Simulation summary

In3GaTeSeS2 [Pm], 3 + 3 superlattice by PBEsol -> hole mass (harmonic mean over directions) 0.802 m_e
CdBr2, sheet, two layers, turned 180°, Br over Br by rev-vdW-DF2 -> electron affinity 4.39 eV